{"compound": "otherwise H-covered AlN(000-1)", "system": "reaction C2H5* → C2H5(g) (desorption of a radical) at a surface N atom, H on three top atoms in four, a neighbouring N bears H, 1.00 nm² cell", "method": "RPBE//r2SCAN+rVV10", "remark": "not checked against measurements", "desorption energy [eV]": 2.85}